## Al₇BN₈ (Cm), substitutional Zr impurity at the Al site, ordered alloy, Wyckoff position 4b, coordinated by 4 N at an average distance of 1.90 Å
DD-RSH-CAM results
remark: this method missed its lab check on levels
zero phonon line (hole capture at charge 0): 4.24 eV
relaxation energy (hole capture at charge 0): 0.96 eV
mean phonon energy (hole capture at charge 0): 87 meV
lower bound on the Huang Rhys factor (hole capture at charge 0): 11.1
classical barrier to nonradiative capture (hole capture at charge 0): 2.79 eV
emission peak if radiative (hole capture at charge 0): 3.28 eV

## ScAl7N8 (Cm), Sn on Al's site, an ordered alloy, on the 2a site with 4 N neighbours at a mean 1.91 Å
r2SCAN with HSE06 band edges results
remark: a charge may not be stable; this method missed its lab check on levels
zero phonon line (hole capture at charge 0): 4.16 eV
relaxation energy (hole capture at charge 0): 1.09 eV
mean phonon energy (hole capture at charge 0): 62 meV
lower bound on the Huang Rhys factor (hole capture at charge 0): 17.7
classical barrier to nonradiative capture (hole capture at charge 0): 2.16 eV
emission width at 300 K (hole capture at charge 0): 0.67 eV

## zinc blende GeSi (F4̄3m), substitutional F impurity at the Ge site
DD-RSH-CAM results
zero phonon line (electron capture at charge 0): 0.60 eV

## wurtzite BeO (P6₃mc), substitutional Ru impurity at the Be site
HSE06 results
zero phonon line (hole capture at charge -1): 5.58 eV
relaxation energy (hole capture at charge -1): 1.49 eV
mean phonon energy (hole capture at charge -1): 82 meV
lower bound on the Huang Rhys factor (hole capture at charge -1): 18.1
classical barrier to nonradiative capture (hole capture at charge -1): 2.79 eV
emission peak if radiative (hole capture at charge -1): 4.08 eV

## cubic Y₂O₃ (Ia3̄), substitutional Ce impurity at the Y site, site 8a, first coordination shell 6 × O, average site–O distance 2.28 Å
DD-RSH-CAM results
remark: not checked against measurements
zero phonon line (hole capture at charge 0): 4.14 eV
relaxation energy (hole capture at charge 0): 1.44 eV
mean phonon energy (hole capture at charge 0): 66 meV
lower bound on the Huang Rhys factor (hole capture at charge 0): 21.7
classical barrier to nonradiative capture (hole capture at charge 0): 1.27 eV
emission peak if radiative (hole capture at charge 0): 2.70 eV

## ZrO₂ (P4₂/nmc), substitutional Ba impurity at the Zr site
r2SCAN with HSE06 band edges results
zero phonon line (electron capture at charge 0): 3.49 eV
relaxation energy (electron capture at charge 0): 3.15 eV
mean phonon energy (electron capture at charge 0): 66 meV
lower bound on the Huang Rhys factor (electron capture at charge 0): 47.6
classical barrier to nonradiative capture (electron capture at charge 0): 0.01 eV

## zinc-blende GaSb (F-43m), interstitial Zn
r2SCAN+rVV10 with HSE06 band edges results
remark: an unsure finite-size correction; a lower state may be missing
zero phonon line (electron capture at charge +2): 0.68 eV
relaxation energy (electron capture at charge +2): 0.62 eV
mean phonon energy (electron capture at charge +2): 7 meV
lower bound on the Huang Rhys factor (electron capture at charge +2): 88.2
classical barrier to nonradiative capture (electron capture at charge +2): 0.00 eV

## HfO₂ (Pca2₁), K at an interstitial site
r2SCAN with HSE06 band edges + a polaron self-interaction correction results
remark: the carriers may be the host's own; a lower state may be missing
zero phonon line (hole capture at charge 0): 4.64 eV
relaxation energy (hole capture at charge 0): 1.21 eV
mean phonon energy (hole capture at charge 0): 56 meV
lower bound on the Huang Rhys factor (hole capture at charge 0): 21.5
classical barrier to nonradiative capture (hole capture at charge 0): 2.45 eV
emission width at 300 K (hole capture at charge 0): 0.69 eV

## cubic CaF₂, substitutional Y impurity at the Ca site
HSE06 results
remark: this method missed its lab check on levels
zero phonon line (hole capture at charge 0): 8.85 eV
relaxation energy (hole capture at charge 0): 1.65 eV
mean phonon energy (hole capture at charge 0): 47 meV
lower bound on the Huang Rhys factor (hole capture at charge 0): 35.4
classical barrier to nonradiative capture (hole capture at charge 0): 7.84 eV
emission peak if radiative (hole capture at charge 0): 7.20 eV

## ZrSiO₄ (I4₁/amd), substitutional La impurity at the Si site
DD-RSH-CAM results
remark: a charge may not be stable; this method missed its lab check on levels
zero phonon line (electron capture at charge 0): 4.83 eV
relaxation energy (electron capture at charge 0): 1.70 eV
mean phonon energy (electron capture at charge 0): 92 meV
classical barrier to nonradiative capture (electron capture at charge 0): 1.44 eV
emission peak if radiative (electron capture at charge 0): 3.13 eV
emission width at 300 K (electron capture at charge 0): 0.96 eV

## As₂Se₃ (C2/m), substitutional Ru impurity at the As site, Wyckoff letter i, multiplicity 4, bonded to 6 Se, mean bond length 2.68 Å
r2SCAN+rVV10 with HSE06 band edges results
remark: this method missed its lab check on levels
zero phonon line (hole capture at charge -1): 0.65 eV
relaxation energy (hole capture at charge -1): 0.10 eV
emission width at 300 K (hole capture at charge -1): 0.17 eV

## B-Ta₂O₅, C at an interstitial site
r2SCAN with HSE06 band edges results
remark: a lower state may be missing
zero phonon line (hole capture at charge -2): 3.75 eV
relaxation energy (hole capture at charge -2): 1.22 eV
mean phonon energy (hole capture at charge -2): 53 meV
classical barrier to nonradiative capture (hole capture at charge -2): 1.31 eV
emission width at 300 K (hole capture at charge -2): 0.68 eV

## cubic SrTiO3 (Pm-3m), interstitial Cr
DD-RSH-CAM results
remark: a lower state may be missing; this method missed its lab check on levels
zero phonon line (electron capture at charge +3): 2.43 eV
relaxation energy (electron capture at charge +3): 2.59 eV
mean phonon energy (electron capture at charge +3): 49 meV
lower bound on the Huang Rhys factor (electron capture at charge +3): 53.2
classical barrier to nonradiative capture (electron capture at charge +3): 0.00 eV

## 2H-MoS₂, Mn at an interstitial site
r2SCAN+rVV10 with HSE06 band edges results
remark: a lower state may be missing; a charge may not be stable
zero phonon line (hole capture at charge +1): 1.20 eV
relaxation energy (hole capture at charge +1): 0.04 eV
emission width at 300 K (hole capture at charge +1): 0.11 eV

## β-SiC, Cr at an interstitial site
DD-RSH-CAM results
remark: a lower state may be missing; this method missed its lab check on levels
zero phonon line (electron capture at charge +2): 1.55 eV
relaxation energy (electron capture at charge +2): 0.33 eV
mean phonon energy (electron capture at charge +2): 94 meV
lower bound on the Huang Rhys factor (electron capture at charge +2): 3.6
classical barrier to nonradiative capture (electron capture at charge +2): 1.11 eV
emission peak if radiative (electron capture at charge +2): 1.22 eV

## Si, Mn at an interstitial site
HSE06 results
remark: a lower state may be missing; this method missed its lab check on levels
zero phonon line (electron capture at charge +2): 0.75 eV
relaxation energy (electron capture at charge +2): 0.09 eV
mean phonon energy (electron capture at charge +2): 38 meV
lower bound on the Huang Rhys factor (electron capture at charge +2): 2.3
classical barrier to nonradiative capture (electron capture at charge +2): 1.26 eV
emission peak if radiative (electron capture at charge +2): 0.66 eV